Calculated properties

We ran a learned potential, on slabs that it relaxed and DFT didn't on Ca6ZrS8 (Fm-3m) and found that its average surface energy of the equilibrium crystal shape from slabs relaxed with a machine-learned potential rather than DFT is 0.61 J m⁻², its area fraction of the dominant facet family in the Wulff shape (MLIP-relaxed slabs, no DFT relaxation) is 100 %, its flatness of the Wulff construction from slabs optimized with a machine-learned interatomic potential and not with DFT is 1, its equilibrium crystal shape (ECS) elongation from MLFF-relaxed slabs without DFT relaxation is 1 and its Wulff particle sphericity Ψ (surface slabs relaxed by a machine-learning force field, not DFT) is 0.81.